Mo(110) with a (2×1) overlayer of 0.5 ML O in threefold hollow sites, Mo(CO)6 adsorbed, supercell area of 1.12 nm² | r2SCAN+rVV10 (remark: not checked against measurements) | molecular adsorption energy (negative if bound) -0.89 eV
clean (110) surface of tungsten, bis(tert-butylimido)bis(dimethylamido)molybdenum adsorbed on a full inhibitor layer of 3-hexyne (bound by hexyne → C6H9* + ½ H2; 3.4 per nm²), supercell area of 1.48 nm² | optB88-vdW//r2SCAN+rVV10 (remark: not checked against measurements; its electronic state is in doubt) | molecular adsorption energy (negative if bound) -1.08 eV
amorphous Al2O3 with 7.2 OH per nm², MoO2Cl2 adsorbed on a full inhibitor layer of butanoic acid (bound by nPrCOOH + OH* → C4H7O2* + H2O; 4.5 per nm²), 1.11 nm² cell | HSE06-D3(BJ)//r2SCAN+rVV10 (remark: not checked against measurements; one patch of a glass that a learned potential made; the slab has a lower form) | molecular adsorption energy (negative if bound) -0.54 eV
OH-terminated a-MoO3 (4.1 OH/nm²) as a model for molybdenum native oxide, MoCl5 adsorbed on a full inhibitor layer of ethanol (bound by EtOH + OH* → C2H5O* + H2O; 3.4 per nm²), less one molecule per cell,, supercell area of 1.46 nm² | optB88-vdW//r2SCAN+rVV10 (remark: not checked against measurements; one patch of a glass that a learned potential made) | molecular adsorption energy (negative if bound) -1.57 eV